Computed values

Formula & System & Functional & Remark & Result \\
\hline
amorphous ternary oxide containing indium and zinc in a mole ratio of 1 to 3 & Zn atom (neighbours O at 1.85, 1.87 and 2.24 Å; nearest metal Zn at 2.67 Å; 2.44 Å from the defect) at an O vacancy (charge +1; the missing O was bonded to 2 In and 2 Zn; nearest metals In at 2.0 Å, Zn at 2.4 Å, In at 2.5 Å, Zn at 2.7 Å and Zn at 2.8 Å) & r2SCAN & not checked against measurements; a learned potential made the glass; it may ionize in a larger cell; the isotropic part lacks core polarization; this form is never the stable one in HSE06 & isotropic ⁶⁷Zn hyperfine coupling 49.7 MHz; principal ⁶⁷Zn hyperfine value (smallest in size) 42.9 MHz; principal ⁶⁷Zn hyperfine value (middle in size) 49.3 MHz; principal ⁶⁷Zn hyperfine value (largest in size) 56.9 MHz \\
InGaZnO₄ in the amorphous phase & O atom (bonded to 3 In and 1 Zn; 3.17 Å from the defect) at an O vacancy (charge 0; the missing O was bonded to 1 In and 2 Ga; nearest metals Ga at 1.9 Å, In at 2.2 Å, Ga at 3.0 Å, In at 3.0 Å and Zn at 3.5 Å) & LAK on r2SCAN geometries & such values missed their lab check; a learned potential made the glass; includes a lasting rearrangement of the glass & quadrupole coupling C_Q of ¹⁷O -2.09 MHz \\
intermediate in the aqueous cleavage of the Si-H bond of Si(OSiH3)3-H (a cluster model of silicon's native oxide) by HF & 3 further explicit waters, etchant at 1 mol/L, associative path; at this point: adduct & B3LYP-D4/C-PCM & - & Si-H distance (bond to the leaving group) 1.477 Å; Si-F distance (new bond) 1.752 Å; angle between the new bond and the bond to the leaving group 89 degrees \\
MoCp2 adsorbed on Mo(321) & - & RPBE//rev-vdW-DF2 & the same calculation in rev-vdW-DF2 missed its lab check & formation energy (against Mo(s), CH4(g) and H2(g)) 11.13 eV \\
clean 2×1-reconstructed Si(001) surface & band of the Sb-H stretch of SbH2 bonded to Si (the lower in wavenumber of 2 such; one mode per cell) at the reacting site after the step SbH3(g) → SbH2* + H* (at the two atoms of one dimer (bare Si and bare Si)), cell area 2.4 nm² & PBEsol & the product may have lower forms & harmonic wavenumber 1746 cm-1 \\
10-cation-layer free-standing (112̄0) slab of hexagonal wurtzite ZnO (P63mc) & clean film held at -2% biaxial lattice strain & LDA on r2SCAN+rVV10 geometries & not checked against measurements & surface energy (mean of both faces, relative to the equally strained crystal) 1.30 J/m²; energy relative to the bulk wurtzite (P63mc) phase without strain 227.6 meV per cation; energy of the equally strained crystal that it was cut from relative to the bulk wurtzite (P63mc) phase without strain 1.3 meV per cation; magnitude of the difference between its faces' vacuum levels 0.01 eV \\
SiClF₂/TaSi₂(101̄2) (Si-terminated) & - & optB88-vdW//rev-vdW-DF2 & the same calculation in rev-vdW-DF2 missed its lab check & formation energy (against HF(g), SiH4(g), HCl(g) and H2(g)) -4.19 eV \\
a shorted capacitor of polar (Pca21) Hf0.5Zr0.5O2 (001) between Mo(110) electrodes & 8 cation planes thick, ordered alloy, bcc Mo strained to fit the film, abrupt single-domain model, polarization counted from cubic fluorite, with 1/2 F added for each outermost cation at its top interface, polarized toward the top interface & PBEsol on r2SCAN+rVV10 geometries & not checked against measurements & shift of the top interface's electron barrier from the stoichiometric interface's 0.33 eV \\
gaseous RuMe4 & name: tetramethylruthenium & ωB97M-V//ωB97X-D3(BJ) & not checked against measurements & vertical ionization energy 7.57 eV; adiabatic ionization energy 7.48 eV; adiabatic electron affinity 0.43 eV; anion vertical detachment energy 1.52 eV \\
tetragonal (P42/nmc) HfO2 with Mn on 6.25% of the cation sites and compensating vacancies on 3.12% of the O sites & stress-free, one quasi-random Hf30Mn2O62 cell & r2SCAN+rVV10 & the tetragonal cell is distorted, and is tetragonal only on average & volume per cation site 32.98 Å³; net spin moment of the cell (from a start with parallel spins) 10 μB \\
H loss from cyclo[CCH(O)CH₂CHCHCH]* to the surface, giving cyclo[CCH(O)CHCHCHCH]* + H*, on Ru(101̄1) & - & rev-vdW-DF2 & - & C-H distance in the transition state (breaking bond) 1.35 Å; magnitude of the transition state's imaginary frequency (rigid slab) 411 cm-1; net Bader charge on the adsorbate in the transition state -1.08 e; zero-point correction to the forward barrier -0.13 eV \\
one Cl atom replacing one Si atom 6.1 Å under the Si-terminated (111) face of CoSi₂ & - & rev-vdW-DF2 & this method missed its lab check on pure metals; the thin clean slab is slightly more stable with its upper planes slid & substitution energy (Cl taken from gaseous HCl minus ½ H2, Si returned to solid Si) 2.99 eV \\
tetragonal Hf₀.₅Zr₀.₅O₂ (P42/nmc) with cation sites 6.25% occupied by W and 3.12% vacant as charge compensation & fully relaxed, single Zr₁₅Hf₁₄W₂O₆₄ SQS & PBEsol & the same calculation in r2SCAN+rVV10 missed its lab check; the tetragonal cell is distorted, and is tetragonal only on average & mean static permittivity (at fixed strain) 33.3; lowest principal static permittivity (at fixed strain) 23.2; middle principal static permittivity (at fixed strain) 34.7; highest principal static permittivity (at fixed strain) 42.1 \\
AlN(0001), with NH2 on three in four of the top Al atoms and NH3 on the rest, carrying the product of N-H* + RuO4 → N-RuO3(OH)* & reaction RuO3(OH)* + H2 → (RuO3(OH)·H2)* (with its H-H bond parted), 1.00 nm² supercell & r2SCAN+rVV10 & not checked against measurements; a higher saddle may lie on the way; the polar slab has an unscreened field; the reference surface relaxed to a lower form; the surface rearranged as it relaxed & transition-state energy (relative to the separated reactants) 0.43 eV; largest barrier from a minimum on the path itself 0.47 eV \\
Rh(CH₃NC(CH₃)NCH₂)/RhAl(110) (Al/Rh termination) & - & RPBE//rev-vdW-DF2 & the same calculation in rev-vdW-DF2 missed its lab check & formation energy (against Rh(s), CH4(g), NH3(g) and H2(g)) 6.40 eV \\
the gas-phase reaction Sc(OtBu)3 + H2O → Sc(OH)(OtBu)2 + tBuOH & - & ωB97M-V//PBE0-D3(BJ) & not checked against measurements; the saddle lies below the separated products; the reactants first form a complex; the barrier from the reactants' complex may be much higher & activation enthalpy at 298 K (one step, from separated reactants) -75.7 kJ/mol; Gibbs energy of activation at 298 K and 1 bar (one step, from separated reactants) -20 kJ/mol; Gibbs energy of activation at 500 K and 1 bar (one step, from separated reactants) 18 kJ/mol; Gibbs energy of activation at 700 K and 1 bar (one step, from separated reactants) 55 kJ/mol \\